With DFT (r2SCAN), we obtain for Ca3(CN2)Te2 (space group C2/m) a ΔHf of -1.42 eV/atom.
With DFT (PBE), we obtain for CsTe (space group P-62m, No. 189) a calculated minimum direct energy gap of 0.93 eV.
With DFT (r2SCAN), we obtain for La₂CuRuO₆ (space group P2₁/m, No. 11) a ΔHf of -2.40 eV/atom.
Calculations on Ba2MgBiSb (space group Pmc21) with hybrid DFT (HSE06) yield a ΔHf of -0.97 eV/atom.
With DFT (r2SCAN), we obtain for Ru₂As (space group Pnma, No. 62) a theoretical density of 11.02 g/cm³, a signed distance to the hull of all other phases (positive above) of 148 meV per atom, a cohesive energy of the solid of 5.23 eV/atom and a total density of states (TDOS) at EF of 0.60 per eV per atom.
With hybrid DFT (HSE06), we obtain for LiPbF3 (space group Cmcm) a calculated minimum direct energy gap of 5.51 eV.
With DFT (r2SCAN), we obtain for BaCu2O2F2 (space group I41) a magnetic moment of 0.00 Bohr magnetons per atom.
With DFT (r2SCAN), we obtain for Ra₃Er₄O₉ (space group R3, No. 146) (remark: 4f moments left out) a magnetic moment of 0.00 Bohr magnetons per atom.
Calculations on HoAu₇ (space group Fm-3m, No. 225) with vdW-DF3-opt2 (remark: 4f moments left out) yield a magnetic moment of 0.00 Bohr magnetons per atom.
With r2SCAN+rVV10, we obtain for TlCdSbTe₃ (space group R3m, No. 160) a theoretical density of 6.65 g/cm³ and a cohesive energy of the solid of 2.63 eV/atom.
With DFT (PBE), we obtain for CsCu₂Br₃ (space group Cmcm, No. 63) a magnetic moment of 0.00 Bohr magnetons per atom.
With DFT (r2SCAN), we obtain for SrV₂B₆ (space group Immm, No. 71) a B0 of 203 GPa.
Calculations on chalcopyrite zinc silicon arsenide with hybrid DFT (HSE06) yield a magnetic moment of 0.00 Bohr magnetons per atom.
With r2SCAN+rVV10, we obtain for Li₂MnO₂ (space group P1, No. 1) a ΔHf of -1.94 eV/atom.
With r2SCAN+U fit to orders, we obtain for NiCrO(PO₄) (space group C2/c, No. 15) (transition: Curie) a θCW (fit to energies of magnetic configurations) of -48 K, a magnon bandwidth from energy mapping of 18 meV and a Dsw (energy-mapping method) of 69 meV Å².
Calculations on BaAuBO₃ (space group C2/c, No. 15) with DFT (r2SCAN) yield a ΔHf of -2.24 eV/atom.
Calculations on Lu₂HfO₅ (space group C2/c, No. 15) with DFT (PBE) yield a magnetic moment of 0.00 Bohr magnetons per atom.
Calculations on KBaFe2O3N (space group P-1) with DFT (r2SCAN) yield a magnetic moment of 0.00 Bohr magnetons per atom.
With DFT (PBE), we obtain for elpasolite Cs2KInF6 (space group Fm-3m) a ΔHf of -2.75 eV/atom.
With DFT (r2SCAN), we obtain for ScFe₂Co₃ (space group P4/mmm, No. 123) a magnetic moment of 1.67 Bohr magnetons per atom.
With DFT (PBE), we obtain for CsScCl₃ (space group P6₃/mmc, No. 194) a theoretical density of 3.09 g/cm³, a signed distance to the hull of all other phases (positive above) of 19 meV per atom and a cohesive energy of the solid of 3.85 eV/atom.
Calculations on MgNi₄P₂ (space group P4₂/mnm, No. 136) with r2SCAN+rVV10 yield a theoretical density of 6.38 g/cm³, a cohesive energy of the solid of 4.65 eV/atom and a total density of states (TDOS) at EF of 0.457 per eV per atom.
Calculations on Sr2SnWO6 (space group P21) (no spin) with r2SCAN+U yield an atomic volume of 15.2 Å3/atom.
Calculations on Ta2VCo3 (space group R-3m) with DFT (PBE) yield a theoretical density of 12.35 g/cm³, a signed distance to the hull of all other phases (positive above) of -40 meV per atom, a cohesive energy of the solid of 6.40 eV/atom and a total density of states (TDOS) at EF of 1.09 per eV per atom.